Calculated properties

At the r²SCAN level, ZrSc2Ir6Co3 (C2/m) shows a volume of 14.8 Å³ per atom.
At the r²SCAN level, the (311) Ni3Si surface (Pm-3m) (6.3 Å thick layer) shows a mean distance to the closest neighbouring atom of 2.261 Å, a film thickness measured between the outermost atomic centers of 4.911 Å and a shortest interatomic distance of 2.214 Å.
According to PBEsol, Sr2Au4AgZn3 (P-4m2) has a density of states within about 0.4 eV of the Fermi energy of 0.383 states/eV per atom.
At the HSE06 level, a neutral V_Ta center (next to 12 Co, 3 Ta and 1 W) in Ta3WCo8 (P3m1) (pure-element reservoirs, 36-atom supercell) (remark: doubtful: it includes the strain energy of another functional's geometry) shows an E_f of -11.67 eV.
According to r2SCAN+SOC, the (100) W3Si4 surface (I4/mmm) (6.3 Å thick layer) has a work function Φ of 4.58 eV.
According to r2SCAN+rVV10, a two-dimensional crystal of SnSe (P21/m) (4L) (remark: doubtful: the cells may differ in a second way, such as a distortion that only some of them made, so their differences needn't come from the stated change) has a cleavage energy of 0.44 J m⁻².
According to PBEsol, a neutral V_Ta center in Ta2W3Mo2 (C2/m) (pure-element reservoirs, 28-atom supercell) has an E_f of 3.89 eV.
At the r2SCAN+SOC level, a Sb_In center (site 1 of 2) in In3Ga2Te5 (C2/m) (11.1% Sb-doped) shows a density of states within about 0.4 eV of the Fermi energy of 0.398 states/eV per atom.